DFT results

## monoclinic Ag2ScPd2 in C2/m
PET-MAD-S 1.6 (machine-learned potential) results
arithmetic mean of the Voigt and Reuss shear moduli: 41.22 GPa
E_Hill: 110.3 GPa
Poisson's ratio from the Hill-averaged bulk and shear moduli: 0.338
longitudinal sound speed in the polycrystalline material: 4.234 km/s
aggregate shear-wave velocity VS: 2.094 km/s
ΘD (elastic): 273.6 K

## tetragonal Pt2CoAl3 in P4/mmm, -0.75% uniaxial strain parallel to [110]
DFT-HSE06 results
softest optical mode frequency at q = 0 (negative if unstable): 50.09 cm⁻¹

## tetragonal MgSc2Zn in P4mm
DFT-r2SCAN results
electrical resistivity at 300 K: 43.2 μΩ-cm

## tetragonal W2MoPt in P4/mmm
MS2 results
remark: doubtful: it includes the strain energy of another functional's geometry
ΔEf: -0.04 eV/atom

## L12 Fe3Ge, -3% uniaxial strain parallel to [111]
BEEF-vdW results
magnetization M: 1.62 μ_B/atom
experiment: unstrained Fe3Ge (cubic, Pm-3m): saturation moment per atom 1.65 μB

## chalcopyrite zinc silicon diphosphide in I-42d, +0.8% uniaxial strain parallel to [100]
DFT-PBEsol results
cell volume per atom: 18.8 Å³/atom

## Sc2RuNi in P4/mmm
DFT-r2SCAN results
C13: 76.38 GPa
C33: 241.5 GPa
C44: 51.72 GPa
Poisson's ratio from the Hill-averaged bulk and shear moduli: 0.291
longitudinal sound speed in the polycrystalline material: 5.834 km/s
aggregate shear-wave velocity VS: 3.166 km/s

## rhombohedral In5As2Sb3 in R3m, +0.75% biaxial strain parallel to (11-20)
PET-OMAD-S (machine-learned potential) results
softest optical mode frequency at q = 0 (negative if unstable): 26.70 cm⁻¹

## tetragonal Pb5S2Se3 in I4/mmm, -1.5% biaxial strain parallel to (001)
AM05 results
cell volume per atom: 26.8 Å³/atom

## orthorhombic YZrAg4 in Cmmm
DFT-PBEsol results
cell volume per atom: 19.4 Å³/atom

## cubic IrRh3 in Pm-3m
DFT-PBEsol results
ΔEf: -0.01 eV/atom

## tetragonal Y3GaAlN5 in I4mm
DFT-r2SCAN results
ρ: 5.513 g cm⁻³
mean distance to the closest neighbouring atom: 2.147 Å
lattice constant a: 3.272 Å
c lattice constant: 24.38 Å
mean distance between the yttrium site and the 6 closest atoms: 2.380 Å

## trigonal Ge2In2STe4 in P-3m1
DFT-HSE06 results
remark: doubtful: it includes the strain energy of another functional's geometry
ΔEf: -0.19 eV/atom

## monoclinic CsHBrI in Pm
PBE0 results
calculated band gap Eg: 5.58 eV

## tetragonal LaY2Cu in P4mm
DFT (LDA) results
DOS near EF (about ±0.2 eV): 1.452 states/eV per atom
arithmetic mean of the Voigt and Reuss shear moduli: 22.05 GPa
E_Hill: 57.65 GPa
C11: 81.44 GPa
C12: 32.17 GPa
C13: 40.15 GPa

## WNi4 in I4/m
vdW-DF3-opt1 results
DOS near EF (about ±0.2 eV): 0.922 states/eV per atom

## trigonal TaCr2SiC4 in P3m1, at p = 4.5 GPa
TPSS results
magnetization M: 0.41 μ_B/atom

## rhombohedral Cs3K3TeS2Se3 in R3
DFT-r2SCAN results
electron effective mass: 0.45 m₀

## rhombohedral Sc3C2 in R-3c
OFR2 results
cell volume per atom: 15.1 Å³/atom

## rhombohedral Ta2VCo3 in R-3m
DFT-HSE06 results
calculated band gap Eg: 0.00 eV

## anatase titanium(IV) oxide in I41/amd, strained +4.5% in shear between [100] and [001]
DFT-PBEsol results
total energy per atom referenced to zero strain: 3.353 meV per atom
τ: 2.112 GPa

## α-stannous selenide in Pnma, +0.8% uniaxial strain parallel to [100]
r²SCAN+rVV10 results
remark: without LO-TO splitting
highest Γ-point phonon frequency: 193 cm⁻¹

## Ca2H3Br in P-3m1
DFT-PBEsol results
remark: doubtful: it relaxed to a cell whose proportions differ from the given one's by over 8%
static dielectric constant ε0: 13.7

## Au2Ga2SeS3 in Cm
DFT-r2SCAN results
mean bond length at the Se site for 3-fold coordination: 2.460 Å
mean bond length at the S site for 3-fold coordination: 2.345 Å

## tetragonal PtAu2In in I-4m2
r²SCAN+SOC results
DOS near EF (about ±0.2 eV): 0.309 states/eV per atom
Fermi-surface average of vF: 9.289 10⁵ m/s

## Al3GaSi2O10 in Pnn2
r²SCAN0 results
calculated band gap Eg: 7.58 eV

## orthorhombic Mo2Ru3Al2Rh in Amm2
DFT-r2SCAN results
ΔEf: -0.25 eV/atom

## cubic ZnPtSn in F-43m
DFT (LDA) results
DOS near EF (about ±0.2 eV): 0.370 states/eV per atom
Fermi-surface average of vF: 11.12 10⁵ m/s
arithmetic mean of the Voigt and Reuss shear moduli: 24.07 GPa
E_Hill: 68.07 GPa
C11: 156.4 GPa
C12: 120.1 GPa

## tetragonal HfAu4 in I4/m, +1% uniaxial strain parallel to [001]
HISS results
remark: without LO-TO splitting
highest Γ-point phonon frequency: 142 cm⁻¹

## tetragonal Mg4RhNi in I422
DFT-r2SCAN results
incompressibility: 69 GPa

## H4GeNCl3 in R3
r²SCAN+D3(BJ) results
calculated direct band gap: 2.958 eV

## tetragonal Pd2AuZn3 in P4/mmm
DFT-HSE06 results
softest optical mode frequency at q = 0 (negative if unstable): 59.38 cm⁻¹